Computed values

Q: What does GGA-PBE give for a (100)-oriented film of NbSiAs (~10 Å thick)?
A: The E_vac − EF is 4.44 eV.